DFT results

* amorphous indium gallium oxide with an atomic In:Ga ratio of 1:5, O atom (bonded to 1 In and 2 Ga; 3.95 Å from the defect) at interstitial H (charge -1; as a hydroxyl; nearest metals Ga at 2.5 Å, Ga at 2.6 Å, Ga at 2.8 Å, Ga at 3.0 Å and Ga at 3.2 Å): LAK on r²SCAN geometries (remark: such values missed their lab check; a learned potential made the glass; metals trap two of the electrons, and in HSE06 such forms are almost never as stable as charge +1; includes a lasting rearrangement of the glass) ¹⁷O quadrupole coupling constant (C_Q) 5.57 MHz
* amorphous gallium zinc oxide with an atomic Ga:Zn ratio of 5:1, O atom (bonded to 3 Ga; 2.71 Å from the defect) at an O vacancy holding two H (charge 0; as two H on metals; the missing O was bonded to 3 Ga; nearest metals Ga at 1.7 Å, Ga at 1.9 Å, Ga at 2.0 Å, Ga at 3.2 Å and Zn at 3.2 Å): LAK on r²SCAN geometries (remark: such values missed their lab check; a learned potential made the glass; includes a lasting rearrangement of the glass) ¹⁷O quadrupole coupling constant (C_Q) 5.27 MHz
* amorphous In-Ga-Zn oxide (In:Ga:Zn = 2:3:1), O atom (bonded to 2 In and 1 Ga; 3.00 Å from the defect) at an O vacancy holding one H (charge +1; as H on metal; the missing O was bonded to 3 In; nearest metals In at 2.0 Å, In at 2.1 Å, In at 2.4 Å, Ga at 3.1 Å and Zn at 3.3 Å): LAK on r²SCAN geometries (remark: such values missed their lab check; a learned potential made the glass) ¹⁷O quadrupole coupling constant (C_Q) 5.94 MHz
* amorphous In-Ga-Zn oxide (In:Ga:Zn = 1:3:6), O atom (bonded to 1 In, 1 Ga and 2 Zn; 3.19 Å from the defect) at an O vacancy (charge +2; the missing O was bonded to 3 In and 1 Zn; nearest metals Zn at 2.4 Å, In at 2.4 Å, In at 2.5 Å, In at 2.7 Å and In at 2.9 Å): r²SCAN (remark: such values missed their lab check; a learned potential made the glass; includes a lasting rearrangement of the glass) ¹⁷O quadrupole coupling constant (C_Q) -1.34 MHz, quadrupolar asymmetry parameter η_Q 0.57
* amorphous gallium zinc oxide with an atomic Ga:Zn ratio of 1:1, O atom (bonded to 1 Ga and 2 Zn; 3.88 Å from the defect) at interstitial H (charge +1; as a hydroxyl; nearest metals Zn at 2.5 Å, Ga at 2.5 Å, Ga at 2.5 Å, Ga at 2.6 Å and Zn at 2.8 Å): LAK on r²SCAN geometries (remark: such values missed their lab check; a learned potential made the glass; includes a lasting rearrangement of the glass) ¹⁷O quadrupole coupling constant (C_Q) 4.90 MHz
* amorphous In-Ga-Zn oxide (In:Ga:Zn = 4:1:1), O atom (bonded to 2 In and 1 Ga; 3.20 Å from the defect) at interstitial H (charge -1; as H on metal; nearest metals In at 1.8 Å, In at 3.1 Å, In at 3.4 Å, In at 3.5 Å and In at 3.5 Å): LAK on r²SCAN geometries (remark: such values missed their lab check; a learned potential made the glass; usually not the lowest form at this charge) ¹⁷O quadrupole coupling constant (C_Q) 4.70 MHz
* amorphous indium gallium oxide with an atomic In:Ga ratio of 2:1, O atom (bonded to 4 In; 3.87 Å from the defect) at interstitial H (charge +1; as a hydroxyl; nearest metals In at 2.6 Å, In at 2.6 Å, In at 2.8 Å, Ga at 2.8 Å and Ga at 3.0 Å): r²SCAN (remark: such values missed their lab check; a learned potential made the glass) ¹⁷O quadrupole coupling constant (C_Q) 1.59 MHz, quadrupolar asymmetry parameter η_Q 0.75
* amorphous indium gallium oxide with an atomic In:Ga ratio of 3:1, O atom (bonded to 3 In; 3.77 Å from the defect) at an O vacancy holding one H (charge -1; as H on metal; the missing O was bonded to 3 In and 1 Ga; nearest metals In at 2.1 Å, In at 2.2 Å, Ga at 2.5 Å, In at 2.7 Å and In at 3.6 Å): HSE06 on r²SCAN geometries (remark: such values missed their lab check; a learned potential made the glass; it may ionize in a larger cell; metals trap two of the electrons, and in HSE06 such forms are almost never as stable as charge +1) ¹⁷O quadrupole coupling constant (C_Q) 4.18 MHz
* amorphous multicomponent oxide with In, Ga and Zn cations in a mole ratio of 10:1:1, O atom (neighbours In at 2.12 Å (which has 5 O), Ga at 2.12 Å (5 O), In at 2.24 Å (5 O), In at 2.29 Å (6 O); 2.77 Å from the defect) at interstitial H (charge -1; as H on metal; nearest metals In at 1.8 Å, In at 2.6 Å, In at 2.9 Å, In at 3.0 Å and In at 3.1 Å): LAK on r²SCAN geometries (remark: such values missed their lab check; a learned potential made the glass; the structure isn't a minimum in HSE06; usually not the lowest form at this charge) ¹⁷O quadrupole coupling constant (C_Q) 1.18 MHz, quadrupolar asymmetry parameter η_Q 0.40
* amorphous indium gallium oxide with an atomic In:Ga ratio of 1:2, O atom (bonded to 2 In and 1 Ga; 3.01 Å from the defect) at an O vacancy (charge +2; the missing O was bonded to 2 In and 1 Ga; nearest metals In at 1.6 Å, Ga at 2.6 Å, In at 2.6 Å, Ga at 3.1 Å and Ga at 3.6 Å): r²SCAN (remark: such values missed their lab check; a learned potential made the glass; includes a lasting rearrangement of the glass) ¹⁷O quadrupole coupling constant (C_Q) 6.35 MHz, quadrupolar asymmetry parameter η_Q 0.35
* amorphous multicomponent oxide with In, Ga and Zn cations in a mole ratio of 1:2:1, O atom (bonded to 1 In, 1 Ga and 1 Zn; 2.03 Å from the defect) at interstitial H (charge -1; as a hydroxyl; nearest metals Zn at 2.2 Å, Ga at 2.2 Å, In at 2.7 Å, Zn at 2.8 Å and Ga at 3.1 Å): HSE06 on r²SCAN geometries (remark: such values missed their lab check; a learned potential made the glass; metals trap two of the electrons, and in HSE06 such forms are almost never as stable as charge +1) ¹⁷O quadrupole coupling constant (C_Q) 4.52 MHz
* amorphous In-Ga-Zn oxide (In:Ga:Zn = 1:4:1), O atom (neighbours Zn at 1.93 Å (which has 5 O), Zn at 1.95 Å (4 O), Ga at 2.05 Å (5 O), In at 2.47 Å (4 O); 3.47 Å from the defect) at an O vacancy (charge 0; the missing O was bonded to 1 In, 1 Ga and 1 Zn; nearest metals Ga at 1.5 Å, In at 1.8 Å, Zn at 2.5 Å, Ga at 3.3 Å and Ga at 3.5 Å): r²SCAN (remark: such values missed their lab check; a learned potential made the glass) ¹⁷O quadrupole coupling constant (C_Q) -2.48 MHz, quadrupolar asymmetry parameter η_Q 0.83
* amorphous In-Ga-Zn oxide (In:Ga:Zn = 3:2:1), O atom (bonded to 1 In and 2 Ga; 2.95 Å from the defect) at interstitial H (charge +1; as a hydroxyl; nearest metals Zn at 2.3 Å, Ga at 2.4 Å, In at 2.6 Å, Ga at 3.0 Å and In at 3.0 Å): HSE06 on r²SCAN geometries (remark: such values missed their lab check; a learned potential made the glass) ¹⁷O quadrupole coupling constant (C_Q) 5.07 MHz
* amorphous Ga-Zn oxide (Ga:Zn = 2:1), O atom (bonded to 2 Ga and 1 Zn; 2.35 Å from the defect) at an O vacancy holding two H (charge +2; as one H on metal and a hydroxyl; the missing O was bonded to 2 Ga and 1 Zn; nearest metals Zn at 1.7 Å, Ga at 1.8 Å, Ga at 3.1 Å, Ga at 3.3 Å and Ga at 3.3 Å): r²SCAN (remark: such values missed their lab check; a learned potential made the glass; includes a lasting rearrangement of the glass) ¹⁷O quadrupole coupling constant (C_Q) -3.97 MHz, quadrupolar asymmetry parameter η_Q 0.56
* amorphous indium zinc oxide with an atomic In:Zn ratio of 2:1, O atom (bonded to 3 In and 1 Zn at 2.03 to 2.34 Å), no defects, quench #8: HSE06 on r²SCAN geometries (remark: such values missed their lab check; a learned potential made the glass) ¹⁷O quadrupole coupling constant (C_Q) 3.21 MHz
* amorphous multicomponent oxide with In, Ga and Zn cations in a mole ratio of 4:2:3, O atom (bonded to 2 In and 1 Zn; 2.87 Å from the defect) at an O vacancy holding one H (charge -1; as H on metal; the missing O was bonded to 2 In and 2 Zn; nearest metals In at 1.7 Å, In at 2.1 Å, Zn at 2.3 Å, Zn at 2.3 Å and In at 3.2 Å): HSE06 on r²SCAN geometries (remark: such values missed their lab check; a learned potential made the glass; metals trap two of the electrons, and in HSE06 such forms are almost never as stable as charge +1) ¹⁷O quadrupole coupling constant (C_Q) 5.77 MHz